DFT results

NiSbAsO6 (P-31c); r²SCAN+U; gap slope with pressure: 29.3 meV/GPa; theoretical gap slope with log volume: -4.39 eV; log moment slope with log volume: -0.02; hydrostatic bulk modulus: 150 GPa
BaMgAgGe$_{2}$ (I$\bar{4}$m2); DFT (r2SCAN); mean Bader basin volume (Ba): 26.6 Å³; mean Bader basin volume (Mg): 7.4 Å³; mean Bader basin volume (Ag): 24.4 Å³; mean Bader basin volume (Ge): 29.9 Å³
CuNbSe$_{2}$ (P6$_{3}$mc); DFT (r2SCAN); states at the Fermi level per eV per atom of its element (Cu 3d): 0.008; states at the Fermi level per eV per atom of its element (Nb 4d): 0.072; states at the Fermi level per eV per atom of its element (Se 4p): 0.008
Ca$_{2}$Ni$_{3}$PtSi$_{4}$ (P$\bar{4}$m2); DFT (r2SCAN); states at the Fermi level: 0.47 per eV per atom